Q: What does r2SCAN give for CaYPd₅Ge₂ [P4/mmm, No. 123]?
A: The mean atomic volume is 17.8 Å³ per atom.

Q: What does r2SCAN give for MgMnCo₂C [P4/mmm, No. 123]?
A: The mean atomic volume is 11.7 Å³ per atom.

Q: What does r2SCAN give for the 237Np Mössbauer spectrum of Tl3NpI8 [C222]?
A: The neptunium isomer shift referenced to NpAl₂ is 2 mm/s.

Q: What does r2SCAN give for BiScNbO₆ [P4₂nm, No. 102]?
A: The average QTAIM atomic volume of Bi is 15.1 Å3, the average QTAIM atomic volume of Sc is 8.5 Å3, the average QTAIM atomic volume of Nb is 9.1 Å3 and the average QTAIM atomic volume of O is 13.9 Å3.

Task: estimate the r²SCAN+rVV10 result for TlAuI2Br6 [P-1].
Answer: number of electrons in occupied 6s states per Tl atom 2.0, normalized first moment of the occupied Tl 6s projected density of states about the VBM -3.52 eV, number of electrons in occupied 6p states per Tl atom 0.8, number of electrons in occupied 5d states per Au atom 9.2, normalized first moment of the occupied Au 5d projected density of states about the VBM -4.25 eV and number of electrons in occupied 5p states per I atom 4.8

Task: estimate the r²SCAN+rVV10 result for tin monosulfide [Cmcm, No. 63].
Answer: density-of-states mass m_d* for holes 2.6 m_e, VB effective density of states at 300 K 1.1e+20 cm⁻³ and VB1–VB2 splitting 1.07 eV

Task: estimate the r2SCAN result for Cu₂In₂Sn [C2/c, No. 15].
Answer: bare intraband plasma frequency ħω_p 5.67 eV, smallest eigenvalue of the unscreened plasma frequency tensor 4.97 eV, lowest-energy plasmon 12.22 eV, −ε_1/ε_2 at 633 nm 0.95, solar absorptance at zero transmittance 22 % and T_lum (film thickness 10 nm) 14 %

Task: estimate the r2SCAN result for LaYCo₄B₄ [P4/mmm, No. 123].
Answer: Bader partial charge averaged over La sites 1.52 e, Bader partial charge averaged over Y sites 1.78 e, Bader partial charge averaged over Co sites -0.19 e and Bader partial charge averaged over B sites -0.63 e

Task: estimate the r²SCAN+U result for ZnCo(HPO₃)₂·5H₂O [P-1, No. 2].
Answer: number of electrons in occupied 3p states per P atom 1.5, normalized first moment of the occupied P 3p projected density of states about the VBM -6.16 eV, number of electrons in occupied 2p states per O atom 5.1 and normalized first moment of the occupied O 2p projected density of states about the VBM -4.11 eV

Task: estimate the r2SCAN result for MoCo₂B₄ [Immm, No. 71].
Answer: ε_1 at 633 nm 0.89 and imaginary part of the relative permittivity at 633 nm 27

Q: What does r²SCAN+U+rVV10 give for Ag₃MnBr₇ [Cm, No. 8]?
A: The Ag 4d PDOS at E_F (states/eV/Ag atom) is 0.51, the Mn 3d PDOS at E_F (states/eV/Mn atom) is 0.15 and the Br 4p PDOS at E_F (states/eV/Br atom) is 0.59.

Q: What does r2SCAN give for YCu4Au8 [I4/mmm]?
A: The interband contribution to ε_2 at 0.5 eV is 114, the interband contribution to ε_2 at 0.75 eV is 87, the interband contribution to ε_2 at 1 eV is 58, the interband contribution to ε_2 at 1.25 eV is 31, the interband contribution to ε_2 at 1.5 eV is 18 and the interband contribution to ε_2 at 2 eV is 9.3.